Task: estimate the r²SCAN+rVV10 result for Sr₂TiSiO₆ (space group P2₁/c, no. 14).
Answer: formation energy -3.34 eV per atom

Q: What does r²SCAN+U give for CaMnSeO₄ (space group P4/mmm, no. 123)?
A: The formation energy is -1.73 eV per atom.

Q: What does r²SCAN+rVV10 give for chalcopyrite ZnGeAs₂?
A: The formation energy is -0.22 eV per atom.
When it is measured, the formation enthalpy is -73.2 kJ/mol.

Task: estimate the HSE06+D3 result for Sc2GeSb2S8 (space group C2/m).
Answer: formation energy -0.96 eV per atom

Task: estimate the r²SCAN+rVV10 result for Fe₂Ga₂Te₅ (space group P2, no. 3).
Answer: formation energy -0.24 eV per atom

Q: What does r2SCAN give for SrMgZr₃CN₄ (space group R3m, no. 160)?
A: The formation energy is -1.43 eV per atom.

Task: estimate the r²SCAN+U+rVV10 result for VMoF8 (space group C2/m).
Answer: formation energy -2.83 eV per atom

Task: estimate the r²SCAN+rVV10 result for BiGaO₂(CO₃) (space group P2₁/c, no. 14).
Answer: formation energy -1.64 eV per atom